DFT results

formula, space group, theory, minimum commensurate cell area A_min for epitaxy on cubic LaAlO3(001) within 2% strain [Å²], misfit strain for the best simple match to cubic LaAlO3(001) [%]
Ca2Bi2O7, "Imma, orthorhombic", DFT-r2SCAN, 57, 1